{"compound": "amorphous HfO2 with 6.7 OH per nm²", "system": "Hf atom (in C4H13HfN2O; bonded to 2 N and O, and to 2 O of the surface) of the adsorbed product of the step O-Hf(NMe2)3* + H2O → O-Hf(NMe2)2(OH)* + HNMe2 (earlier: Hf(NMe2)4 binds at O-H and loses NMe2 as HNMe2), coverage 0.84 per nm²", "method": "PBEsol ΔSCF on r²SCAN+rVV10 geometries", "remark": "its lab check passed, but had no case like this; one small patch, and a learned potential made the glass; its calibration, in a metal, may not carry over; the product may have lower forms; less sure for a transition metal in a compound", "Hf 4f7/2 core-level binding energy (CLBE, from the surface's pre-adsorption vacuum level, aligned to one measured peak) [eV]": 19.98}